First-principles data

fluorite-type PbF2
functional: r2SCAN meta-GGA
E_form: -2.56 eV/atom
expt.: formation enthalpy -676.13 kJ/mol (beta)